With DFT (PBEsol), we obtain for Ruddlesden-Popper Sr2TiO4 (at 2 GPa) a hole conductivity effective mass (directional harmonic mean) of 1.425 m_e. With DFT (PBEsol), we obtain for Fe9NiSn2 (Cmmm, no. 65) a density of states within about 0.4 eV of the Fermi energy of 0.924 states/eV per atom, a spin polarization P close to the Fermi level of -36.40 % and a maximum site-projected spin moment of 2.365 μB. With PW91, we obtain for CoSi (P63/mmc, no. 194) (optimized from the NiAs prototype) a density of states within about 0.2 eV of the Fermi energy of 0.491 states/eV per atom and an average Fermi velocity of 5.443 10⁵ m/s. With HSE06 hybrid DFT, we obtain for Cd2STe (P63mc) a calculated bandgap energy of 0.9 eV. With r²SCAN+D3(BJ), we obtain for LaYAl2O6 (R32, no. 155) (uniaxially strained by +2.4% along [11-20]) (remark: doubtful: the cells may differ in a second way, such as a distortion that only some of them made, so their differences needn't come from the stated change) a CBM effective mass of 1.03 m_e. With DFT (PBE), we obtain for CuAgO (F-43m, no. 216) (remark: doubtful) a density of states within about 0.2 eV of the Fermi energy of 0.793 states/eV per atom. With DFT (PBE), we obtain for HgMnS2 (Cm) (-0.8% biaxial strain in the (001) plane) a maximum site-projected spin moment of 4.146 μB, a strain energy of 0.857 meV per atom and a mean in-plane normal stress in the tension-positive convention of -0.634 GPa. Calculations on Co6TaGeSi (P-6, no. 174) (ferromagnetic) with DFT (PBE) yield a magnetic moment of 0.3 μ_B/atom.